Compound, Space group, System, Theory, Remark, Valence band maximum below the vacuum level [eV]
(100)-oriented Al3As2Sb surface, I-4m2, 8.3 Å slab, HSE06, -, 5.4
Si, C2/m, "(001) surface, 20.4 Å film, hydrogen-capped", TPSS, -, 4.7
Sn3ZrS8, C2/m, "sheet, 2 monolayers", revTPSS, -, 6.7
(010)-oriented Ge2STe surface, Cm, 8.1 Å slab, PBEsol, -, 5.0
P-gold(I) bromide, -, "sheet, 2 monolayers", vdW-DF-cx, -, 5.4
(110)-oriented GeSiO4 surface, C222_1, 5.0 Å slab, PBEsol, -, 8.5
3R-MoSSe, R3m, "sheet, 1 layer", r2SCAN+rVV10, doubtful, 5.5
InCl (indium(I) chloride), Cmcm, "(100) face, 4.3 Å slab", HSE06@PBE, -, 6.0